Simulation summary

According to PET-OMat-S (machine-learned potential), ThCoGa4 (space group Cmcm) (-1.5% uniaxial strain along [001]) has an energy relative to the unstrained cell of 1.318 meV/atom and a uniaxial stress, positive in tension of -1.583 GPa.

According to PBE, the Ca-Pb compound CaPb2 (space group No. 194) (-1% equibiaxial strain in (0001)) has a density of states within about 0.2 eV of the Fermi level of 0.442 states/eV per atom.